Computed values

Ni3Pd (space group Fm-3m); PBE; near-Fermi-level density of states (DOS, window half-width ≈ 0.2 eV) 1.556 states/eV per atom; average band velocity magnitude at E_F 2.420 10⁵ m/s; degree of spin polarisation around E_F -66.88 %; maximum spin magnetic moment on a single atom 0.663 Bohr magnetons
orthorhombic Fe₂RuPd₂Ni₃ (space group Pmm2); PBEsol; near-Fermi-level density of states (DOS, window half-width ≈ 0.2 eV) 1.061 states/eV per atom; degree of spin polarisation around E_F -8.25 %; maximum spin magnetic moment on a single atom 3.081 Bohr magnetons
In (space group Pm-3m); revPBE; near-Fermi-level density of states (DOS, window half-width ≈ 0.2 eV) 0.596 states/eV per atom
orthorhombic NbWSe₄ (space group Cmmm); LDA; near-Fermi-level density of states (DOS, window half-width ≈ 0.2 eV) 0.696 states/eV per atom